Computed values

[PBEsol] Si: silicon with 2 Pd and 1 H added, in charge state −1, structure 4ce40f: energy relative to the starting structure = 0.03 eV